## MoAsO4 (space group P2_1/c), gap: HSE06, wavelength: 490, thickness: 500
r2SCAN+U results
theoretical Kane energy at the minimum direct band gap: 0.02 eV

## SrHgSb2O7 (space group Imma), gap: G0W0, wavelength: 589, thickness: 500
DFT-r2SCAN results
theoretical Kane energy at the minimum direct band gap: 0.00 eV

## SrBiCdFeO6 (space group P21), gap: HSE06, wavelength: 589, thickness: 500
r2SCAN+U results
theoretical Kane energy at the minimum direct band gap: 0.00 eV

## Nb9O21(AsO4) (space group I-4), gap: HSE06, wavelength: 589, thickness: 500
DFT-r2SCAN results
theoretical Kane energy at the minimum direct band gap: 0.00 eV

## MgZnScAlS5 (space group P3m1), gap: HSE06, wavelength: 589, thickness: 500
DFT-r2SCAN results
theoretical Kane energy at the minimum direct band gap: 0.01 eV

## monoclinic Y2O3 (space group C2/m), gap: HSE06, wavelength: 420, thickness: 500
DFT-r2SCAN results
theoretical Kane energy at the minimum direct band gap: 0.03 eV

## Ag2CdO4 (space group I4_1/a), gap: HSE06, wavelength: 589, thickness: 500
DFT-r2SCAN results
theoretical Kane energy at the minimum direct band gap: 0.00 eV